DFT results

As measured, TaAl (phase not stated) has a resistivity of 27 μΩ cm. GGA-PBEsol gives TaAl [I41/amd] a resistivity from phonons at 300 K (in the basal plane) of 31.67 μΩ cm, a resistivity from phonons at 300 K (along c) of 15.23 μΩ cm, an electron-phonon coupling constant λ of 0.495 and an electrons' mean free path at 300 K of 4.994 nm.